Formula; System; Method; Remark; ¹¹⁵In quadrupole coupling C_Q (eQV_zz/h) [MHz]
non-crystalline InGaZnO4 formed by cooling at 270 kelvin per picosecond; "In atom (bonded to 5 O; 3.62 Å from the defect) at an O vacancy (charge +2; the missing O was bonded to 1 In, 1 Ga and 1 Zn; nearest metals Ga at 1.7 Å, Zn at 2.4 Å, In at 2.9 Å, Zn at 3.1 Å and In at 3.6 Å)"; HSE06 on r2SCAN geometries; "such values missed their lab check, which had only other elements; a learned potential made the glass; the structure isn't a minimum in HSE06"; 361